Computed values

According to r²SCAN, the (100) surface of PbO2 (space group Pnma) (12.2 Å film) has a conduction band minimum below the vacuum level of 7.08 eV.

At the r²SCAN level, the rhombohedral FeGe2Y(11-20) surface (space group R-3m, #166) (8.0 Å film) (remark: not the ground state) shows a total magnetic moment per atom of 0.63 Bohr magnetons per atom.

At the BLYP level, the tetragonal Cu2La4O(100) surface (space group I4/mmm, #139) (7.4 Å film) shows a workfunction of 1.47 eV.

According to HSE, monoclinic BaScTe3 (space group C2/m, #12) (remark: doubtful: it includes the strain energy of another functional's geometry) has a heat of formation of -1.44 eV/atom.

According to HSE, the Te_Cd defect in stannite-type CCdTS (1 in 4) has a computed largest spacing between adjacent energy levels near the Fermi level of 0.936 eV and a computed highest occupied to lowest unoccupied eigenvalue gap of 0.936 eV. Experimentally, undoped Cu2CdSnS4 (tetragonal, I-42m) has a band gap of 1.38 eV.

According to r²SCAN, rhombohedral CaHf3N (space group R-3m, #166) has a lattice parameter a of 6.479 Å, a unit-cell edge length c of 7.934 Å, a density ρ of 10.18 g cm⁻³, a mean nearest-neighbour distance of 2.480 Å and a Ca–neighbour distance averaged over the 12 closest atoms of 3.240 Å.

At the HSE level, hexagonal ScZr8 (space group P6/mmm, #191) shows a computed band gap of 0.00 eV.

According to HSE, the Ti_Ca defect (20-fold site) in monoclinic CaGaNi2 (space group C2/m, #12) (1 in 9) (remark: doubtful: it includes the strain energy of another functional's geometry) has a substitutional energy of 0.94 eV.

According to GGA-PBEsol, hexagonal BaGa3Hg2 (space group P6/mmm, #191) has a volume per atom of 23.4 Å3/atom.

At the GGA-PBEsol level, triclinic Br3CeCs2I3 (space group P1, #1) shows a volume per atom of 41.1 Å3/atom.

At the GGA-PBEsol level, the tetragonal Co3Mn(100) surface (space group I4/mmm, #139) (3.5 Å film) shows a density of states within about 0.2 eV of the Fermi energy of 1.215 states/eV per atom, a spin polarization P close to the Fermi level of -63.51 % and a max. atomic spin moment ms of 3.773 μB.

According to GGA-PBEsol, the orthorhombic CV2(110) surface (7.1 Å film) has a computed band gap of 0.00 eV. In experiments on bulk VC0.5 (alloy, orthorhombic, Pbcn), the band gap is 0 eV (a metal, no gap).

According to HSE12s, a neutral Gd vacancy in GdCu4In (space group F-43m) (24-atom cell) has a computed highest occupied to lowest unoccupied eigenvalue gap of 0.000 eV.

According to GGA-PBEsol, the tetragonal Co2PdPt(110) surface (space group P4/mmm, #123) (7.5 Å film) has a workfunction of 5.04 eV.

At the HSE level, the Sn_Si^{0} defect (site 5 of 5) in orthorhombic Si11Sn (space group C222, #21) (24-atom cell, Sn-rich) (remark: doubtful: it includes the strain energy of another functional's geometry) shows an E_f of 0.73 eV.

According to r2SCAN+rVV10, monoclinic GaNi2Ru2Y4 (space group Cm, #8) has a density of states within about 0.4 eV of the Fermi energy of 0.691 states/eV per atom.

According to HSE, the Au_Al^{0} defect (site 2 of 3) in tetragonal AgAl4Au3La2 (space group P-4m2, #115) (30-atom cell, from the pure elements) (remark: doubtful: it includes the strain energy of another functional's geometry) has an E_f of 0.98 eV.

According to HISS, M-type gadolinium tantalate has a computed largest spacing between adjacent energy levels near the Fermi level of 6.366 eV, a computed highest occupied to lowest unoccupied eigenvalue gap of 6.366 eV and a max. atomic spin moment ms of 6.934 μB.

At the HSE level, TaCrB4 (space group P6/mmm) shows a total magnetic moment per atom of 0.43 Bohr magnetons per atom.

At the DD-r2SCANH level, the V_Te^{0} defect (site 4 of 4) in rhombohedral Cd5HgTe6 (space group R3, #146) (24-atom cell) shows a computed largest spacing between adjacent energy levels near the Fermi level of 1.689 eV and a computed highest occupied to lowest unoccupied eigenvalue gap of 1.689 eV.

At the r²SCAN level, trigonal Bi2TiZr6 (space group P31m, #157) shows a density of states within about 0.4 eV of the Fermi energy of 0.753 states/eV per atom.

At the SevenNet-0 (machine-learned potential) level, rhombohedral Ba3Ge2O9Si (space group R-3m, #166) shows an incompressibility of 114 GPa.

At the r2SCAN+D3(BJ) level, hexagonal NSc2 (space group P6_3mc, #186) shows a heat of formation of -1.47 eV/atom.

At the HLE17 level, the (010) facet of orthorhombic SrSiO3 (strontium metasilicate) (space group Pna2_1, #33) (5.6 Å film) shows an ionization potential (IP) of 6.64 eV.